First-principles data

At the HSE06 hybrid DFT level, the Mg interstitial (Mg_i) in ordered Ga0.5Al0.5Sb (space group P-4m2, #115) (ordered phase of the alloy) (remark: a further charge may be stable; a lower state may be missing; the guest may have taken a host atom's site; this method missed its lab check) shows a lower end of the stable charge-state range of 0.00 e.